As2 Co2 Sr1 in I4/mmm, tetragonal was studied in r2SCAN, where its net spin moment equals 0.27 μB/atom. Within PBEsol, Cd2 Mg1 Se1 Te2 in Cm, monoclinic ([010] axis strained by +3%, remaining dimensions unchanged) is found to have an E(ε) − E(0) of 5.209 meV/atom and a uniaxial normal stress (compression negative) of 1.861 GPa. Ge5 N8 Si1 in Cc, monoclinic ((001) biaxial strain, ε = -0.8%) was studied in PBEsol, where its a equals 8.097 Å, its unit-cell parameter b equals 13.95 Å, its lattice parameter c equals 5.930 Å, its ρ equals 4.990 g/cc, its average distance from each atom to its closest neighbor equals 1.794 Å and its shortest bond length from Si to its first coordination sphere equals 1.729 Å. Within r2SCAN, Ge1 Si1 Ti2 in C2/m, monoclinic (+5.4% shear deformation between [001] and [010]) (remark: doubtful) is found to have a Fermi velocity averaged over the Fermi surface of 3.719 10⁵ m/s. Within LDA (VWN), CoPtAl2 in P4/mmm (on the lattice of CoNiAl2) is found to have an average DOS within approximately ±0.2 eV of the Fermi level of 0.551 states/eV per atom, a Fermi velocity averaged over the Fermi surface of 4.381 10⁵ m/s, a spin polarization P close to the Fermi level of -7.95 % and a largest atomic spin magnetic moment of 0.466 Bohr magnetons. Pb1 Se1 Sn1 Te1 in R3m, rhombohedral was studied in rVV10 (remark: without LO-TO splitting), where its maximum zone-center phonon frequency (no LO-TO splitting) equals 120 1/cm. Within PBE, Ge1 Pt2 Si1 in Pmc2₁, orthorhombic is found to have a formation energy of -0.56 eV/atom. Ge1 Li2 S4 Sr1 in I4̄2m, tetragonal was studied in PBE+D3, where its effective mass of electrons equals 0.45 m_e. cubic perovskite KTO (-3% uniaxial strain parallel to [111]) was studied in r2SCAN (remark: doubtful), where its harmonic mean of the directional hole effective masses equals 1.481 m_e. 2H-WSSe in P6₃mc, hexagonal ((0001) biaxial strain, ε = +1%) was studied in LDA, where its effective mass of electrons equals 0.49 m_e. TiReS4 in P-6m2 (on the lattice of WReS4) was studied in rev-vdW-DF2, where its net spin moment equals 0.09 μB/atom. Within SevenNet-l3i5 (machine-learned potential), L12 Pt₃Sn in Pm3̄m, cubic is found to have a G_VRH of 42.47 GPa, a VRH Young's modulus of 118.8 GPa, a stiffness matrix element C11 of 248.2 GPa, a stiffness matrix element C12 of 168.4 GPa, a stiffness matrix element C44 of 44.28 GPa and a νH of 0.399.